Calculated properties

Task: estimate the PBE0 result for rhombohedral ordered ScIn0.5Al0.5O3 [R3].
Answer: theoretical smallest direct gap 5.989 eV

Q: What does WC give for tetragonal Ba2ZrSnO6 [P4/mmm] (+0.5% uniaxial strain parallel to [100])?
A: The mean electron effective mass is 0.29 m_e.